First-principles data

Zr (P6₃/mmc, #194), vacancy-trapped hydrogen, H next to 3 Zr by RPBE on rescaled r2SCAN geometries → Eb of interstitial H to the vacancy (no ZPE, Eb > 0 for attraction) 0.25 eV, Eb(H–vacancy) for interstitial H (positive = bound, incl. r²SCAN ZPE) 0.29 eV
Al₃Nb (I4/mmm, #139), bound H–vacancy pair, with the vacancy on the Al site,, the lowest of the inequivalent Al sites, H next to 2 Nb and 2 Al by PBEsol on rescaled r2SCAN geometries (remark: not checked against measurements) → Eb of interstitial H to the vacancy (no ZPE, Eb > 0 for attraction) 0.85 eV
ZrB2 (P6/mmm), H trapped at a vacancy of Zr, H next to 1 B by r2SCAN+rVV10 on rescaled r2SCAN geometries (remark: not checked against measurements) → Eb of interstitial H to the vacancy (no ZPE, Eb > 0 for attraction) 1.18 eV, Eb(H–vacancy) for interstitial H (positive = bound, incl. r²SCAN ZPE) 1.22 eV
TiAlN2 (I41/amd), H trapped at a vacancy of N, H next to 3 Ti and 3 Al by PBEsol on rescaled r2SCAN geometries (remark: not checked against measurements) → Eb of interstitial H to the vacancy (no ZPE, Eb > 0 for attraction) 2.45 eV, Eb(H–vacancy) for interstitial H (positive = bound, incl. r²SCAN ZPE) 2.57 eV
PtAl2 (Fm-3m), H trapped at a vacancy of Pt, H next to 2 Al by PBEsol on rescaled r2SCAN geometries (remark: not checked against measurements) → Eb of interstitial H to the vacancy (no ZPE, Eb > 0 for attraction) 0.46 eV, Eb(H–vacancy) for interstitial H (positive = bound, incl. r²SCAN ZPE) 0.47 eV
TiRu (Pm-3m, #221), bound H–vacancy pair, with the vacancy on the Ti site,, H next to 2 Ru and 2 Ti by r2SCAN+rVV10 on rescaled r2SCAN geometries (remark: not checked against measurements) → Eb of interstitial H to the vacancy (no ZPE, Eb > 0 for attraction) 0.97 eV
Mo₂C (Pbcn, #60), bound H–vacancy pair, with the vacancy on the Mo site,, H next to 3 Mo and 1 C by RPBE on rescaled r2SCAN geometries (remark: not checked against measurements) → Eb of interstitial H to the vacancy (no ZPE, Eb > 0 for attraction) 0.31 eV, Eb(H–vacancy) for interstitial H (positive = bound, incl. r²SCAN ZPE) 0.26 eV
VC (Fm-3m, #225), bound H–vacancy pair, with the vacancy on the V site,, H next to 5 V, host C displaced off the lattice sites by DFT (r2SCAN) (remark: not checked against measurements; run without spin, though r2SCAN would give the crystal moments; the lone vacancy reconstructs, with host C displaced off the lattice sites) → Eb of interstitial H to the vacancy (no ZPE, Eb > 0 for attraction) 2.07 eV, interstitial H–vacancy binding energy including zero-point energy (positive = attractive) 2.20 eV
TiB₂ (P6/mmm, #191), bound H–vacancy pair, with the vacancy on the B site,, H next to 1 B by RPBE on rescaled r2SCAN geometries (remark: not checked against measurements) → Eb of interstitial H to the vacancy (no ZPE, Eb > 0 for attraction) 1.66 eV, Eb(H–vacancy) for interstitial H (positive = bound, incl. r²SCAN ZPE) 1.71 eV
Pd (Fm-3m, #225), vacancy-trapped hydrogen, H next to 3 Pd by DFT (r2SCAN) (remark: run without spin, though r2SCAN would give the crystal moments) → Eb of interstitial H to the vacancy (no ZPE, Eb > 0 for attraction) 0.25 eV, interstitial H–vacancy binding energy including zero-point energy (positive = attractive) 0.14 eV
Al₂Cu (I4/mcm, #140), bound H–vacancy pair, with the vacancy on the Al site,, H next to 2 Al by r2SCAN+rVV10 on rescaled r2SCAN geometries (remark: not checked against measurements) → Eb of interstitial H to the vacancy (no ZPE, Eb > 0 for attraction) 0.29 eV, Eb(H–vacancy) for interstitial H (positive = bound, incl. r²SCAN ZPE) 0.29 eV
NbN (P-6m2), H trapped at a vacancy of N, H next to 6 Nb and 2 N by PBEsol on rescaled r2SCAN geometries (remark: not checked against measurements) → Eb of interstitial H to the vacancy (no ZPE, Eb > 0 for attraction) 0.70 eV, Eb(H–vacancy) for interstitial H (positive = bound, incl. r²SCAN ZPE) 0.85 eV